Computed values

| Compound | Space group | System | Functional | Remark | Isotropic ²⁷Al hyperfine coupling a [MHz] | Axial ²⁷Al hyperfine coupling b (A∥ = a + 2b) [MHz] |
|---|---|---|---|---|---|---|
| wurtzite aluminum nitride | P6_3mc | complex formed by a C substitutional on N and a Si substitutional on Al, charge +1, spin 1/2, about Cs symmetry, nucleus: Al with 4 N at 1.88 to 1.93 Å, 4.81 Å from the atom with the most spin | PBEsol on HSE06 geometries | the isotropic part lacks core polarization | 2.65 | 1.83 |
| alpha-Al2O3 | R-3c | Hf on Al's site next to a vacancy of Al, charge -3, spin 1/2, about C1 symmetry, nucleus: Al with 6 O at 1.86 to 1.95 Å, part of the defect, 3.58 Å from the atom with the most spin | r²SCAN on HSE06 geometries | the isotropic part lacks core polarization | 6.25 | 0.55 |